Calculated properties

1. Mo [Im-3m], Ti-C pair (Ti on Mo's site and interstitial C), 108-site supercell, 3.52 Å apart, sharing 2 host neighbours, C beside 6 Mo: RPBE on rescaled r2SCAN geometries (remark: not checked against measurements; the interaction reaches far, so further shells and periodic images may matter) E$_b$ (positive if bound) 0.070 eV
2. gas-phase dissociation SiH3(NMe2) → SiH2(NMe2) + H: PBE0-D3(BJ)//ωB97X-D3(BJ) (remark: not checked against measurements) D_0 3.56 eV
3. OsAl [Pm-3m], Cl bound to the Al vacancy: DFT (r2SCAN) (remark: not checked against measurements; the lone vacancy reconstructs, with one Os atom moved from its own site to a site of Al) common logarithm of the vacancy content per matrix atom that puts half of the Cl in Cl–vacancy complexes at 100 °C -62.3, common logarithm of the vacancy content per matrix atom that puts half of the Cl in Cl–vacancy complexes at 400 °C -34.8, common logarithm of the vacancy content per matrix atom that puts half of the Cl in Cl–vacancy complexes at 800 °C -22.1
4. InP, H$_{\mathrm{i}}$, charge state +1: DFT-PBEsol nearest-neighbor H–P distance 1.44 Å, nearest-neighbor H–In distance 2.14 Å, H–In distance (2nd to 4th nearest In atoms) 3.20 Å
5. isolated slab with 2 metal-atom layers built from bulk P42/nmc Hf$_{0.5}$Zr$_{0.5}$O$_2$ in the (110) orientation, indices in the a, b, c = 3.6, 3.6, 5.2 Å setting, Hf/Zr alternating plane by plane, after adsorption of 2 H$_2$O per side per 26 Å² cell: r2SCAN+rVV10 (remark: not checked against measurements; the bare film was held to its symmetry; sensitive to the arrangement of H) ionisation energy minus that of the adsorbate-free film (taken from the bulk valence band edge, mean of both sides) -2.83 eV
6. wurtzite GaN with Ge on 6.25% of the cation sites and compensating vacancies on 2.08% of the cation sites, stress-free, one quasi-random Ga44Ge3N48 cell, lowest unconstrained path found for polarization reversal in 48 formula units: r2SCAN+rVV10 average volume per cation in the transition-state structure 23.09 Å3, axial ratio c/a of the saddle-point configuration 1.642, theoretical bandgap (at the transition state) 1.47 eV
7. amorphous HfO$_2$ with a surface OH density of 6.7 nm⁻², C atom (bonded to 3 H and C; one of 2 alike) of intact adsorbed acetone, θ = 0.84 nm⁻²: r2SCAN ΔSCF on r2SCAN+rVV10 geometries (remark: its lab check passed, but had no case like this; one small patch, and a learned potential made the glass; a bond of the surface opens) C 1s XPS peak position on a binding-energy scale zeroed at the adsorbate-free surface's vacuum level and calibrated with one measured line 289.23 eV
8. gas-phase reaction AgCl(NH3) → AgCl + NH3: a collision-limit estimate on ωB97M(2)//PBE0-D3(BJ) (remark: not checked against measurements) log10(k∞,max/s⁻¹) at 200 °C 2.9, log10(k∞,max/s⁻¹) at 300 °C 5.4, log10(k∞,max/s⁻¹) at 400 °C 7.1
9. gas-phase reaction LaCp3(CO) → LaCp3 + CO: a collision-limit estimate on ωB97M(2)//PBE0-D3(BJ) (remark: not checked against measurements; at the collision or kT/h limit) log10(k∞,max/s⁻¹) at 300 °C 13.1
10. interstitial H in amorphous Ga-Zn oxide (Ga:Zn = 1:2), charge -1, as a hydroxyl whose O is bonded to Ga at 1.94 Å, Zn at 2.04 Å, Zn at 2.18 Å, with the next O 1.72 Å from H: DFT (r2SCAN) (remark: a learned potential made the glass; this method's wavenumbers just missed their lab check) O-H stretching mode frequency (harmonic) 2960 cm-1, O-H bond length 1.005 Å, Bader charge of H 0.63 e
11. scission of surface-bound CH$_3$C(C)CC(CH)CH$_3$ into surface-bound CH$_3$C(C)CH and CH$_3$CC on Ru(10-11): RPBE//rev-vdW-DF2 activation barrier relative to the adsorbed reactant 0.91 eV
12. Ti-doped wurtzite Al$_{0.75}$Sc$_{0.25}$N with Ti on 12.5% of cation sites and charge-compensating vacancies on 4.17% of cation sites, stress-free, Al$_{28}$Sc$_{12}$Ti$_6$N$_{48}$ SQS supercell, one configuration: DFT (LDA) (remark: the same calculation in r2SCAN+rVV10 missed its lab check; functionals disagree widely) piezoelectric coupling coefficient k$_t$^2 51.0 %
13. one Li atom on a free-standing trigonal-prismatic (1H) MoS$_2$ monolayer missing one S atom from its upper face, transition-state structure for through-plane migration across the sheet: r2SCAN+rVV10 signed height from the midplane of the layer, positive above 0.01 Å, Bader charge of Li 0.79 e, local magnetic moment on the Li atom from Hirshfeld partitioning 0.08 Bohr magnetons, net spin moment 3 Bohr magnetons, d$_{min}$(Li–Mo) 2.17 Å, d$_{min}$(Li–S) 2.31 Å
14. the fcc Rh(111) / one sheet of graphene / fcc Rh(111) junction, listed from the bottom up, matched at 13:16:13 surface cells, strained by up to 0.8%, each crystal's close-packed rows turned from the last one's by 14° then 14°, the two leads aligned, taking the sheet's zigzag rows: r2SCAN+rVV10 (remark: an idealized interface; a layer is distorted or partly rebuilt) interlayer spacing (between the graphene and the upper Rh) 2.45 Å, shortest C-Rh distance (between the graphene and the upper Rh) 2.08 Å
15. low-density amorphous structure of InGaZnO$_4$ at 5.24 grams per cubic centimetre, O atom (bonded to 1 In and 2 Ga; 3.87 Å from the defect) at interstitial H (charge -1; as a hydroxyl; nearest metals Zn at 2.5 Å, In at 2.7 Å, In at 2.7 Å, Zn at 3.1 Å and In at 3.3 Å): HSE06 on r2SCAN geometries (remark: such values missed their lab check; a learned potential made the glass; it may ionize in a larger cell; metals trap two of the electrons, and in HSE06 such forms are almost never as stable as charge +1; includes a lasting rearrangement of the glass) nuclear quadrupole coupling constant C_Q of ¹⁷O 5.06 MHz
16. monoclinic P21/c HfO$_2$ co-doped with Sc (3.12%) and Ta (3.12%) on the cation sublattice, stress-free, Hf$_{30}$ScTaO$_{64}$ SQS supercell, one configuration: r2SCAN+rVV10 cell angle beta 99.3 deg, volume per cation site 34.14 Å3